Calculated properties

Within DFT-r2SCAN, an O atom (neighbours Zn at 1.96 Å (which has 4 O), In at 2.08 Å (4 O), In at 2.13 Å (5 O), In at 2.46 Å (5 O); 2.51 Å from the defect) at an O vacancy (charge +2; the missing O was bonded to 1 In, 1 Ga and 1 Zn; nearest metals Ga at 2.0 Å, Zn at 2.1 Å, In at 2.3 Å, Ga at 2.6 Å and Ga at 3.3 Å) in low-density a-InGaZnO$_{4}$ (ρ = 5.53 g/cm³) (remark: not checked against measurements; a learned potential made the glass; includes a lasting rearrangement of the glass; without the cell's charged background, about 0.2 eV higher per unit of positive charge; with the core hole its sign may differ) is found to have an initial-state O 1s core-level binding energy shift relative to the O average in the defect-free film of 0.77 eV and a defect-induced initial-state shift in the O 1s binding energy of the same atom of 0.72 eV. An O atom (bonded to 2 Ga and 1 Zn; 3.19 Å from the defect) at interstitial H (charge -1; as a hydroxyl; nearest metals Zn at 2.4 Å, In at 2.7 Å, Ga at 2.7 Å, Zn at 2.7 Å and In at 2.8 Å) in amorphous In-Ga-Zn oxide (In:Ga:Zn = 1:3:2) was studied in DFT-r2SCAN (remark: not checked against measurements; a learned potential made the glass; metals trap two of the electrons, and in HSE06 such forms are almost never as stable as charge +1; includes a lasting rearrangement of the glass; without the cell's charged background, about 0.2 eV higher per unit of positive charge; with the core hole its sign may differ), where its initial-state O 1s core-level binding energy shift relative to the O average in the defect-free film equals -0.40 eV and its defect-induced initial-state shift in the O 1s binding energy of the same atom equals -0.13 eV.